Formula, Theory, Remark, "ΔE_form with SiH4, HI and H2 gases as the energy reference [eV]"
SiHI surface species on tetragonal MoSi2(110) with Mo and Si in the outermost layer, optB88-vdW//rev-vdW-DF2, "the same calculation in rev-vdW-DF2 missed its lab check; some starts fell apart, so it may be short-lived", -1.96